Within r2SCAN+rVV10, strontium and germanium co-doped zinc blende GaN, 8.33 at.% Sr and 8.33 at.% Ge on the cation sublattice (relaxed lattice parameters and positions (zero stress), one Ga40Sr4Ge4N48 SQS, no configurational averaging) is found to have a mean Bader charge of Ga of 1.64 e, a mean Bader charge of Ge of 2.02 e, a mean Bader charge of Sr of 1.44 e and a mean Bader charge of N of -1.65 e. Within HSE06 ΔSCF on r2SCAN geometries, N_{O}–Ti_{In} in cubic indium oxide (charge 0, on the In site with 6 O at 2.13 to 2.23 Å, atom: N with 1 Ti at 1.86 Å and 3 In at 2.22 to 2.25 Å, part of the defect) (remark: such values missed their lab check) is found to have a core-level N 1s binding-energy shift (relative to N on O's site at charge -1) of 0.66 eV. Y on Al's site next to a vacancy of O in alpha-Al2O3 in R-3c (net spin 0 μB at charge +2 and 1 μB at charge +1, in a metastable form at charge +2) was studied in HISS (remark: such values missed their lab check), where its emission width at 0 K (electron capture at charge +2) equals 0.75 eV and its emission width at 0 K (hole capture at charge +1) equals 0.76 eV. Within r2SCAN+rVV10, anatase-type TiO2 with Ti-site co-doping by 1 In and 1 Ta per 16 formula units (most stable configuration found, stress-free, Pm symmetry) (remark: not checked against measurements) is found to have a largest displacement of O from its ideal site of 0.20 Å. The 14 O atoms (those within 4 Å of the defect) at an O vacancy holding one H (charge +1; as H on metal; the missing O was bonded to 3 Ga; nearest metals Ga at 1.7 Å, Ga at 1.9 Å, Ga at 2.8 Å, Ga at 2.9 Å and Ga at 3.2 Å) in amorphous Ga2O3 (a-Ga2O3) was studied in r2SCAN (remark: not checked against measurements; a learned potential made the glass; without the cell's charged background, about 0.2 eV higher per unit of positive charge), where its mean initial-state O 1s binding-energy shift (relative to the same atoms without the defect) equals 0.16 eV. O_{As}–O_{As} in aluminum arsenide (charge +2, C2v symmetry, local vibrational mode: the 7th highest of 10 found about its light atoms, in a phonon gap) was studied in r2SCAN (remark: its lab check passed, but had no case like this; further local modes may be missing), where its isotope shift of the harmonic wavenumber (¹⁸O in place of ¹⁶O at both of the defect's O) equals -7.2 cm-1. An In atom (bonded to 5 O at 2.07 to 2.26 Å and 1 Cl at 2.61 Å; bonded to the added Cl; 1.8 Å into the amorphous InGaZnO4 from the interface) at an O vacancy with added 2 Cl (charge 0; 1.9 Å into the amorphous InGaZnO4 from the interface) in a stack of amorphous InGaZnO4 with an amorphous SiO2 overlayer (model #2) was studied in r2SCAN ΔSCF on HSE06 geometries (remark: atoms' shifts narrowly missed their lab check; one small model of the interface; includes a wider rearrangement of the stack), where its core-level In 3d binding-energy shift (relative to the same atom without the defect) equals 0.62 eV. Within PBE0-D3(BJ)//ωB97X-D3(BJ), the bimolecular gas-phase exchange BBr3 + BCl3 → BBr2Cl + BBrCl2 (remark: not checked against measurements) is found to have a reaction enthalpy at 298 K of 0.5 kJ/mol. Within PBEsol ΔSCF on r2SCAN+rVV10 geometries, an F atom (bonded to Ti of the surface; one of 2 alike) of the adsorbed product of the step WF5* → WF4* + F* (earlier: WF6 dissociates at its bond to F) on clean TiN(100) surface (surface coverage 0.86 nm⁻²) (remark: not checked against measurements; the product may have lower forms) is found to have a core-level F 1s binding-energy shift (relative to F bonded to W in gaseous WF6, after adding the adsorbate-free surface's work function) of -6.51 eV. An Al atom (in AlCl2; bonded to 2 Cl, and to 2 Pt of the surface) of the adsorbed product of the step AlCl3 → AlCl2* + Cl* on bare Pt(111) (coverage 0.94 per nm²) was studied in RPBE ΔSCF on r2SCAN+rVV10 geometries (remark: its lab check passed, but had no case like this; the program warned about the relaxation's electronic state; its calibration, in a metal, may not carry over; the product may have lower forms), where its core-level Al 2p3/2 binding energy (from the Fermi level, calibrated to one measured line) equals 73.14 eV. gaseous SnCl4(OMe2) (name: tetrachloro(dimethyl ether)tin) was studied in binary-encounter-Bethe (BEB) theory on Hartree-Fock orbitals with an ωB97M-V threshold (remark: this method missed its lab check), where its peak total electron-impact ionization cross section equals 21.9 Å². Within r2SCAN, vacancy-trapped carbon in silver in No. 225 (nearest neighbors of C: 6 Ag) (remark: rough, from a coarse k-mesh) is found to have a relaxation volume of 2.3 Å³.